Computed values

According to a mean-field microkinetic model on RPBE//rev-vdW-DF2 (worse than guessing on published processes), thermal ALD of TiSi2 on Si-terminated C54-TiSi2(111) from TiCpCl3, then Si2H6 (doses: 10 Pa for 2 s then 100 Pa for 10 s, with 5 s purges) (remark: this model missed its lab check; the model has no sink for the precursor's carbon, so any that stays limits growth; saturation is unsure, as dense layers rebuild the surface; no growth of TiSi2; that may be false, as this functional puts deposition too far uphill) has a net growth per cycle (GPC) of Si at 400 °C of 0.00 atoms/nm² and a net growth per cycle (GPC) of Ti at 400 °C of 0.00 atoms/nm². At the a mean-field microkinetic model on RPBE//rev-vdW-DF2 (worse than guessing on published processes) level, thermal ABC-type ALD of WSi2 (A = WOCl4, B = SiCl4, C = H2) on Si-terminated tetragonal WSi2(112) (doses: 10 Pa for 2 s then 100 Pa for 10 s then 100 Pa for 10 s, with 5 s purges) (remark: this model missed its lab check; some by-products' volatility is assumed; saturation is unsure, as dense layers rebuild the surface; no growth of WSi2; that may be false, as this functional puts deposition too far uphill; not yet steady) shows a net growth per cycle (GPC) of Si at 400 °C of 0.00 atoms/nm² and a net growth per cycle (GPC) of W at 400 °C of 0.017 atoms/nm². At the a mean-field microkinetic model on RPBE//rev-vdW-DF2 (worse than guessing on published processes) level, TaSi2 growth by thermal ALD on the silicon-terminated (10-12) surface of TaSi2 with Ta((CH3)3CN)(N(CH3)2)3 as the first precursor and Si2H6 as the second (doses: 10 Pa for 2 s then 100 Pa for 10 s, with 5 s purges) (remark: this model missed its lab check; growth from the precursor alone may be false; the model has no sink for the precursor's carbon, so any that stays limits growth; saturation is unsure, as dense layers rebuild the surface; no growth of TaSi2; that may be false, as this functional puts deposition too far uphill) shows a net growth per cycle (GPC) of Si at 400 °C of 0.00 atoms/nm² and a net growth per cycle (GPC) of Ta at 400 °C of 0.00 atoms/nm².